First-principles data

PET-OMat-S (machine-learned potential) gives ScZn5 (No. 216) a lowest zone-center optical phonon frequency (negative if imaginary) of 71.62 cm-1. rVV10 gives As4Se5 (No. 11) (at a pressure of 6 GPa) a lowest zone-center optical phonon frequency (negative if imaginary) of 13.37 cm-1.